First-principles data

Experimentally, BaF2 (Fm-3m) has a band gap of 10.59 eV. We ran HSE06 hybrid DFT on barium fluoride (P-62m) and found that its calculated band gap E_g is 8.41 eV. We ran r2SCAN meta-GGA on MoPd4Pt4 (I4/mmm) and found that its ΔE_f is -0.16 eV per atom. When ClO4PaTi (C2/m) is calculated with r2SCAN meta-GGA, the b-axis electron effective mass is 1.9 m0, the electron effective mass along a direction 8° from [001] is 4.5 m0 and the electron effective mass at 8° from the normal to the bc plane is 10 m0. We ran r2SCAN meta-GGA on Ti7Zn3 (C2/m) and found that its elastic stiffness C44 is 71.2 GPa, its elastic stiffness C55 is 32.0 GPa, its elastic stiffness C66 is 73.7 GPa, its elastic stiffness C15 is 23.8 GPa, its elastic stiffness C25 is -7.3 GPa and its elastic stiffness C35 is -16.0 GPa.